Computed values

LAK on r2SCAN geometries run on amorphous InGaZnO4 of low density (5.53 g/cm³), Zn atom (bonded to 4 O; 3.47 Å from the defect) at an O vacancy holding two H (charge +2; as one H on metal and a hydroxyl; the missing O was bonded to 2 In, 1 Ga and 1 Zn; nearest metals Ga at 1.7 Å, Zn at 2.0 Å, In at 2.6 Å, In at 2.9 Å and Ga at 3.1 Å) (remark: such values missed their lab check; a learned potential made the glass; the sign means little, as η is near 1) finished: electric quadrupole interaction constant C_Q(⁶⁷Zn) = 22.1 MHz
HSE06 on r2SCAN geometries run on amorphous In-Zn oxide (In:Zn = 1:5), Zn atom (bonded to 4 O; 3.57 Å from the defect) at interstitial H (charge -1; as H on metal; nearest metals Zn at 1.7 Å, Zn at 1.9 Å, Zn at 2.3 Å, Zn at 2.6 Å and Zn at 3.1 Å) (remark: such values missed their lab check; a learned potential made the glass; usually not the lowest form at this charge) finished: electric quadrupole interaction constant C_Q(⁶⁷Zn) = 24.5 MHz
LAK on r2SCAN geometries run on amorphous mixed oxide of indium, gallium and zinc in the atomic proportions 2:1:2, Zn atom (bonded to 5 O at 1.96 to 2.49 Å), undefected host, quenched structure no. 4 (remark: such values missed their lab check; a learned potential made the glass) finished: electric quadrupole interaction constant C_Q(⁶⁷Zn) = -20.1 MHz
HSE06 on r2SCAN geometries run on amorphous mixed oxide of indium, gallium and zinc in the atomic proportions 1:3:2, Zn atom (bonded to 4 O; 2.83 Å from the defect) at an O vacancy (charge +2; the missing O was bonded to 1 In, 1 Ga and 2 Zn; nearest metals In at 2.4 Å, Zn at 2.5 Å, Zn at 2.8 Å, Ga at 3.0 Å and Ga at 3.3 Å) (remark: such values missed their lab check; a learned potential made the glass) finished: electric quadrupole interaction constant C_Q(⁶⁷Zn) = 25.9 MHz
HSE06 on r2SCAN geometries run on amorphous mixed oxide of indium, gallium and zinc in the atomic proportions 1:3:6, Zn atom (bonded to 4 O; 3.78 Å from the defect) at an O vacancy (charge 0; the missing O was bonded to 1 In, 1 Ga and 2 Zn; nearest metals Ga at 1.7 Å, Zn at 1.7 Å, Zn at 1.9 Å, In at 2.8 Å and Ga at 3.5 Å) (remark: such values missed their lab check; a learned potential made the glass) finished: electric quadrupole interaction constant C_Q(⁶⁷Zn) = 17.0 MHz
LAK on r2SCAN geometries run on a-In-Zn-O (cation ratio In:Zn = 1:3), Zn atom (bonded to 4 O and 1 H; to 4 O without the defect; 1.73 Å from the defect) at interstitial H (charge -1; as H on metal; nearest metals Zn at 1.7 Å, Zn at 1.7 Å, Zn at 2.6 Å, In at 3.0 Å and Zn at 3.1 Å) (remark: such values missed their lab check; a learned potential made the glass; usually not the lowest form at this charge; includes a lasting rearrangement of the glass) finished: electric quadrupole interaction constant C_Q(⁶⁷Zn) = 18.6 MHz